First-principles data

rock-salt TiN in Fm-3m, (001) surface, 6.4 Å film by DFT (PBE) → E_vac − EF 2.93 eV; vs expt.: TiN (Fm-3m): work function 3.74 eV
molybdenum disilicide (MoSi2), (001) film, roughly 8 Å in thickness, outermost Si sites occupied by As by DFT (PBEsol) → E_vac − EF 4.76 eV
MnCoCuAl in P4mm, (110) surface, 4.2 Å film by DFT (PBE) (remark: not the ground state) → E_vac − EF 4.59 eV
CaMg in R-3m, (11-20) surface, 7.4 Å film by DFT (PBE) → E_vac − EF 2.66 eV